Calculated properties

According to DFT-LDA, ferroelectric Pca21-phase ZrO₂ with uncompensated V_O (6.25% of O sites) (free of stress, Zr₃₂O₆₀ per cell, coherent 180° polarization switching through the tetragonal (t) phase) (remark: not checked against measurements; probably an upper bound) has a switching barrier E_b of 43.7 meV per formula unit. At the r2SCAN+rVV10 with HSE06 band edges + a hydrogenic model with r2SCAN's band mass level, interstitial Na in As2Se3 in C2/m (remark: a lower state may be missing; this method missed its lab check) shows a transition level ε(0/+1) measured from the VBM of 1.06 eV and a transition level ε(0/+1) measured down from the CBM of 0.00 eV. According to optB88-vdW//r2SCAN+rVV10, the reaction MoO2Cl2 → MoOCl2* + O* at a full inhibitor layer of hexanethiol (bound by HexSH → C6H13* + S* + ½ H2; 2.6 per nm²) on clean (110) facet of Mo (1.54 nm² supercell) (remark: not checked against measurements; from a constrained structure, not a true saddle; other bonds change too; the inhibitors move aside, over an unknown barrier) has an energy of the transition state with respect to the separated reactants of -2.32 eV and a TS energy on the inhibited surface relative to that on the uninhibited surface, each at its best site of 2.30 eV. At the r2SCAN meta-GGA level, a Ga atom (bonded to 5 O; 2.66 Å from the defect) at interstitial H (charge -1; as a hydroxyl; nearest metals Ga at 2.5 Å, In at 2.6 Å, Ga at 2.7 Å, In at 2.7 Å and In at 3.5 Å) in amorphous In-Ga oxide (In:Ga = 1:2) (remark: not checked against measurements; a learned potential made the glass; metals trap two of the electrons, and in HSE06 such forms are almost never as stable as charge +1; includes a lasting rearrangement of the glass; without the cell's charged background, about 0.2 eV higher per unit of positive charge; with the core hole its sign may differ) shows a Ga 1s binding energy shift in the initial-state approximation, relative to the Ga mean in the pristine film of -0.39 eV and a change in the atom's initial-state Ga 1s binding energy on introducing the defect of -0.54 eV. According to ωB97X-D3(BJ), the gas-phase reaction HfI4 + cyclo[OSiH2OSiH2OSiH2OSiH2] → Hf(OSiH2OSiH2OSiH2OSiH2I)I3 (second reactant: a molecular model of a siloxane ring of four Si; surface modeled: silica) (remark: another of the model's groups binds in the highest saddle, which may lie too low) has an entropy change from separated reactants to the transition state on the singlet potential energy surface at 298 K and 1 bar of -208.8 J/(mol K) and a zero-point energy correction to the activation enthalpy from separated reactants (singlet pathway) of 3.2 kJ/mol. According to r2SCAN on r2SCAN+rVV10 geometries, a C atom (in C2H2F3O2; bonded to H, 2 O and C) of reacted CF3COOH (turned into C2H2F3O2 (with H from the slab, on Ru)) on H-covered Ru(0001) (θ = 1 ML, fcc sites) (adsorbed at a surface density of 0.99 × 10¹⁴ per cm²) (remark: other products may be lower) has a Bader charge on C in the ground state of 1.12 e, a Bader atomic charge q(C) in the core-hole final state, hole charge counted of 0.00 e and a Bader electron gain ΔN of the adsorbate in response to core ionization (overestimates the transferred charge) of 0.43. According to r2SCAN+rVV10, Lu-substituted polar orthorhombic ZrO₂ with Lu on 6.25% of cation sites and 1.56% of the O sites vacant to compensate it ((111) growth plane, 0% biaxial strain, disorder represented by a single quasi-random Zr₃₀Lu₂O₆₃ supercell) has an effective coordination number around Lu of 6.3, an average length of bonds to Lu of 2.219 Å, an effective coordination number around Zr of 6.7, an average length of bonds to Zr of 2.144 Å, an effective coordination number around O of 3.4 and an average length of bonds to O of 2.146 Å. According to rev-vdW-DF2, CH₃C(C)NCHCHN on Al/Ni-terminated NiAl(110) has a minimum adsorbate–surface C–Ni distance of 1.93 Å, a minimum adsorbate–surface C–Al distance of 1.97 Å, a minimum adsorbate–surface N–Al distance of 1.89 Å, a minimum adsorbate–surface N–Ni distance of 1.97 Å, a longest C–C bond in the adsorbed species of 1.50 Å and a maximum C-N bond length within the adsorbate of 1.40 Å.